Q: What does r²SCAN give for Mn2FeAl3 (No. 12)?
A: The modulus of rigidity is 66 GPa and the modulus of elasticity is 166 GPa.

Q: What does r²SCAN give for CdInAsS (No. 160)?
A: The modulus of rigidity is 23 GPa and the modulus of elasticity is 62 GPa.

Q: What does r²SCAN give for Hf2TaB6 (P6/mmm)?
A: The modulus of rigidity is 236 GPa and the modulus of elasticity is 550 GPa.

Task: estimate the r²SCAN result for ScTi3N4 (No. 166).
Answer: modulus of rigidity 197 GPa and modulus of elasticity 476 GPa

Task: estimate the r²SCAN+rVV10 result for Cu3SiTe4 (No. 121).
Answer: modulus of rigidity 22 GPa and modulus of elasticity 59 GPa

Q: What does r²SCAN+rVV10 give for InGeTe3 (No. 148)?
A: The modulus of rigidity is 15 GPa and the modulus of elasticity is 38 GPa.

Task: estimate the r²SCAN result for TaFe4Ir (F-43m).
Answer: modulus of rigidity 94 GPa and modulus of elasticity 244 GPa

Task: estimate the r²SCAN result for Co6Al5Si (No. 65).
Answer: modulus of rigidity 129 GPa and modulus of elasticity 316 GPa

Q: What does r²SCAN give for TiTaC2 (No. 123)?
A: The modulus of rigidity is 229 GPa and the modulus of elasticity is 549 GPa.

Q: What does r²SCAN+U give for almandine (Fe3Al2Si3O12)?
A: The modulus of rigidity is 96 GPa and the modulus of elasticity is 245 GPa.
Experiment gives it a shear modulus of 99 GPa (almandine garnet) and a Young's modulus of 241.8 GPa (almandine).

Task: estimate the r²SCAN result for ZrAl4C4 (No. 164).
Answer: modulus of rigidity 137 GPa and modulus of elasticity 329 GPa

Task: estimate the r²SCAN result for RbRuF6 (No. 166).
Answer: modulus of rigidity 8 GPa and modulus of elasticity 22 GPa